Within LDA, Sc2Ti2Ni7Pd5 (I-42m) (+3% biaxial strain in the (001) plane) is found to have a density of states within about 0.4 eV of the Fermi energy of 0.807 states/eV per atom.

TaAg3Al2 intermetallic (#194) (in the TaCu3Al2 lattice) was studied in PBEsol, where its density of states within about 0.4 eV of the Fermi energy equals 0.398 states/eV per atom.

Within r²SCAN, the copper cobalt sulfide Cu2CoS3 (#59) is found to have a density of states within about 0.4 eV of the Fermi energy of 0.582 states/eV per atom.

Within mBEEF, the magnesium silver zinc telluride MgAgZn2Te4 (#40) (in the MgAgZn2Se4 lattice) is found to have a density of states within about 0.4 eV of the Fermi energy of 0.268 states/eV per atom.

Co6Zn3Al2Ga (Cmmm) (on the lattice of Ir6Zn3Al2Ga) was studied in r²SCAN, where its density of states within about 0.4 eV of the Fermi energy equals 0.871 states/eV per atom.

Co5NiIn6 intermetallic (#65) was studied in PBEsol, where its density of states within about 0.4 eV of the Fermi energy equals 0.772 states/eV per atom, its spin polarization around the Fermi energy equals -9.12 % and its maximum spin magnetic moment on a single atom equals 0.525 Bohr magnetons.

Zr2HfTaC2N2 (#12) (in the Ti2HfTaC2N2 lattice) was studied in HSE06, where its density of states within about 0.4 eV of the Fermi energy equals 0.215 states/eV per atom.

Sc3Hf2ZrIr6 intermetallic (#65) was studied in PBEsol, where its density of states within about 0.4 eV of the Fermi energy equals 0.562 states/eV per atom.

the barium hafnium ruthenium oxide Ba4Hf3RuO12 (#123) was studied in PBEsol, where its density of states within about 0.4 eV of the Fermi energy equals 0.190 states/eV per atom, its spin polarization around the Fermi energy equals -4.36 % and its maximum spin magnetic moment on a single atom equals 0.949 Bohr magnetons.

Within PBEsol, VAu6Li intermetallic (#123) is found to have a density of states within about 0.4 eV of the Fermi energy of 0.743 states/eV per atom and a maximum spin magnetic moment on a single atom of 2.307 Bohr magnetons.

Within r²SCAN, the lanthanum tin oxide La5Sn2O12 (#12) is found to have a density of states within about 0.4 eV of the Fermi energy of 0.869 states/eV per atom.

Within MVS, Ti2Mo8AlNi intermetallic (#2) is found to have a density of states within about 0.4 eV of the Fermi energy of 0.931 states/eV per atom.

VAgCd2 intermetallic (#123) was studied in r²SCAN, where its density of states within about 0.4 eV of the Fermi energy equals 0.469 states/eV per atom and its maximum spin magnetic moment on a single atom equals 2.824 Bohr magnetons.

W2Re2S5Te3 (#156) ((0001) plane strained biaxially by +2%) was studied in revTPSS, where its density of states within about 0.4 eV of the Fermi energy equals 0.411 states/eV per atom.

Within PBEsol, ZrNbMn2 intermetallic (#141) (AFM, alternating (110) planes) is found to have a density of states within about 0.4 eV of the Fermi energy of 0.890 states/eV per atom, a maximum spin magnetic moment on a single atom of 0.000 Bohr magnetons and an energy difference ΔE with respect to the ferromagnetically initialised state of 2.76 meV per Mn atom.

Within LDA+SOC, Ir3Rh3Pt2Al8 intermetallic (#12) is found to have a density of states within about 0.4 eV of the Fermi energy of 0.284 states/eV per atom.

anticotunnite Mg2Si was studied in r²SCAN, where its density of states within about 0.4 eV of the Fermi energy equals 0.161 states/eV per atom.

Ca2CoPt3 (C2/m) was studied in HSE06, where its density of states within about 0.4 eV of the Fermi energy equals 0.382 states/eV per atom and its maximum spin magnetic moment on a single atom equals 2.074 Bohr magnetons.

RuFeCoGa intermetallic (#129) was studied in HSE06, where its density of states within about 0.4 eV of the Fermi energy equals 0.400 states/eV per atom, its spin polarization around the Fermi energy equals -23.61 % and its maximum spin magnetic moment on a single atom equals 3.298 Bohr magnetons.

YGe3 (I4/mmm) was studied in optB88-vdW, where its density of states within about 0.4 eV of the Fermi energy equals 0.423 states/eV per atom.

Within r²SCAN+rVV10, the hafnium niobium selenide HfNbSe4 (#164) is found to have a density of states within about 0.4 eV of the Fermi energy of 0.355 states/eV per atom.

Within LDA, the barium rhodium silicide BaRhSi (#198) ((110) plane strained biaxially by -2%) is found to have a density of states within about 0.4 eV of the Fermi energy of 0.694 states/eV per atom.

FeRuAu2O8 (I-4) was studied in r²SCAN, where its density of states within about 0.4 eV of the Fermi energy equals 0.319 states/eV per atom, its spin polarization around the Fermi energy equals 18.42 % and its maximum spin magnetic moment on a single atom equals 1.302 Bohr magnetons.

PdSiTe (Pca21) (+3% biaxial strain in the (100) plane, other dimensions held) was studied in r²SCAN (remark: doubtful: the average over energy may be far from the value at the Fermi level itself, and can even change the other way), where its density of states within about 0.4 eV of the Fermi energy equals 0.211 states/eV per atom.